Calculated properties

Crystal & Space group & System & Theory & Remark & Surface energy γ [J/m²] & experimental value \\
\hline
BaHgHf7O16 (2-1-13) & R3 & - & r2SCAN meta-GGA & - & 0.95 & - \\
ZnSc2S4 (100) & Fd-3m & - & r2SCAN+rVV10 & may be polar & 0.95 & - \\
LaScO3 (10-14) & R-3c & - & r2SCAN meta-GGA & - & 1.15 & - \\
AgIn(SeO4)2 (001) & C2/m & - & r2SCAN meta-GGA & - & 0.35 & - \\
omega-Zr (20-21) & - & - & r2SCAN meta-GGA & - & 1.84 & Zr (α (hcp), P63/mmc): mean surface energy 1.9 J/m² \\
Bi8Te3 & R-3m & (01-18) surface & r2SCAN meta-GGA & - & 0.36 & - \\
Y2Pd5Zn5 (120) & Pmmm & - & r2SCAN meta-GGA & - & 1.30 & - \\
Nb4Fe4Si7 (310) & I4/mmm & - & r2SCAN meta-GGA & - & 2.41 & - \\
PbLaSe3 (10-1) & P2_1/c & - & r2SCAN+rVV10 & perhaps lowered by a distortion & 0.24 & - \\
LaCu2Ga3 (20-21) & P6/mmm & - & r2SCAN meta-GGA & - & 1.15 & - \\
LuAl31Sb16P16 & C2 & (210) surface & r2SCAN meta-GGA & - & 0.78 & - \\
CrB-type TaB (001) & - & - & r2SCAN meta-GGA & - & 3.62 & - \\
L21 ScCo2Ge (111) & - & - & r2SCAN meta-GGA & - & 1.91 & - \\
CuMgGaTe3 (112) & Cm & - & r2SCAN+rVV10 & - & 0.48 & - \\
Y2Ni2Al (011) & Immm & ISPIN = 1 & r2SCAN meta-GGA & - & 1.33 & - \\
fergusonite-type SmTaO4 (010) & - & - & r2SCAN meta-GGA & - & 0.82 & - \\
SrNdNi2Ge4 (115) & Amm2 & ISPIN = 1 & r2SCAN meta-GGA & - & 1.11 & - \\
CoNiSb2 (20-21) & P-3m1 & - & r2SCAN meta-GGA & - & 0.97 & - \\
YPd2Si (111) & Pnma & - & r2SCAN meta-GGA & - & 1.50 & - \\
BiTeO4 & Cc & (11-1) surface & r2SCAN+rVV10 & may be polar & 0.95 & - \\
AgCuGa2O4 (10-10) & P-6m2 & - & r2SCAN+rVV10 & - & 1.10 & - \\
Ba3Au4Ga4 (114) & Immm & - & r2SCAN meta-GGA & - & 0.60 & - \\
Ta2NiAs (012) & P2_1/m & ISPIN = 1 & r2SCAN meta-GGA & - & 1.88 & - \\
Mg2Ni3Si (20-25) & R-3m & ISPIN = 1 & r2SCAN meta-GGA & - & 1.96 & - \\
Cu2Sn & P4/nmm & (001) surface & r2SCAN meta-GGA & - & 0.74 & - \\
MoB3 & R-3m & (20-25) surface & r2SCAN meta-GGA & - & 3.11 & - \\
LiGeSbTe3 & P1 & (10-2) surface & r2SCAN+rVV10 & - & 0.35 & - \\
CoPt4 & I4/mmm & (103) surface & r2SCAN meta-GGA & - & 1.83 & - \\
Sc3Cu2Ga (0001) & P-3m1 & - & r2SCAN+rVV10 & - & 1.61 & - \\
RbNaTe5 (001) & Cm & - & r2SCAN meta-GGA & - & 0.16 & - \\
SrTi7Ta8C16 (301) & P-1 & - & DFT (PBEsol) & - & 1.43 & - \\
InSiO3 & P-31m & (10-10) surface & r2SCAN meta-GGA & - & 0.96 & - \\